orthorhombic RhTaP [No. 62], crystal structure from r2SCAN, cell edges b, a, c in order of increasing length by HSE06 + Boltzmann transport with a constant mean free path (remark: the same calculation in r2SCAN missed its lab check) => apparent carrier density from the size of the mean Hall coefficient at 295 K 1.76 ×10²² cm⁻³, Hall mobility at 295 K per nm of mean free path 2.14 cm²/(V s)
hexagonal AlPtHf [No. 190], after r2SCAN structural relaxation by r2SCAN + SOC + Boltzmann transport with a constant mean free path (remark: the same calculation in r2SCAN missed its lab check; so anisotropic that a polycrystal's value can lie far from the mean) => apparent carrier density from the size of the mean Hall coefficient at 295 K 0.742 ×10²² cm⁻³, Hall mobility at 295 K per nm of mean free path 2.23 cm²/(V s)
CaIrSi3 [I4mm], r2SCAN structure by PBEsol + Boltzmann transport with a constant mean free path (remark: the same calculation in r2SCAN missed its lab check) => apparent carrier density from the size of the mean Hall coefficient at 295 K 3.06 ×10²² cm⁻³, Hall mobility at 295 K per nm of mean free path 1.31 cm²/(V s)
orthorhombic Pt2MgCa2 [No. 71], r2SCAN-optimized geometry with lattice parameters a < b < c by r2SCAN + SOC + Boltzmann transport with a constant mean free path (remark: the same calculation in r2SCAN missed its lab check) => apparent carrier density from the size of the mean Hall coefficient at 295 K 5.16 ×10²² cm⁻³, Hall mobility at 295 K per nm of mean free path 0.767 cm²/(V s)